DFT (LDA) predicts that the (11-20) surface of InGaAlAs3 (P3m1) (8.2 Å film) has an electron affinity of 4.11 eV.

DFT-PBEsol predicts that the (0 0 1) surface of WGe2 (#139) (d_slab = 8.2 Å) has a surface energy of 1.77 J/m².

SevenNet-l3i5+D3(BJ) (machine-learned potential) gives HfZrO4 (#4) a volume of 11.7 Å³ per atom.

r2SCAN+D4 gives a neutral O vacancy defect (site 2 of 2) in beta-K2CO3 (#15) (vs. pure elements, 36 atoms/cell) (remark: doubtful: it includes the strain energy of another functional's geometry) a defect formation energy of 4.91 eV.

SCAN predicts that W2Te3Se (P3m1) has a theoretical band gap of 0.86 eV.

DFT-PBE predicts that Y2Sc4InGaN8 (#42) (remark: doubtful: it includes the strain energy of another functional's geometry) has an energy of formation of -1.27 eV per atom.

revPBE predicts that the (100) surface of TiWNi4 (C2/m) (11.6 Å film) (remark: doubtful: it includes the strain energy of another functional's geometry) has a surface energy of 2.57 J/m².

DFT-PBE gives the (11-20) surface of In3GaAlSb5 (#160) (d_slab = 6.8 Å) a theoretical smallest direct gap of 0.496 eV.

PET-OMat-S (machine-learned potential) predicts that a two-dimensional crystal of SnGeSeTe (#6) (1L) (remark: doubtful: it includes the strain energy of another functional's geometry) has an energy of formation of -0.21 eV per atom.

DFT-PBEsol gives TaNbTe8 (P422) a lattice constant a of 6.507 Å, a lattice constant c of 6.800 Å, a density of 7.466 g/cm³, a mean distance to the nearest neighbour of 2.870 Å and a mean distance from Te to its 5 nearest neighbours of 3.048 Å.

DFT-PBEsol predicts that the (11-20) surface of Al2NP (R3m) (5.2 Å film) has a mean distance to the nearest neighbour of 1.974 Å, a distance between the film's outermost nuclei of 4.320 Å and a shortest distance between two atoms of 1.816 Å.

PBE+D4 gives the (11-20) surface of LuAlO3 (#161) (d_slab = 5.2 Å) an electron affinity of 2.64 eV.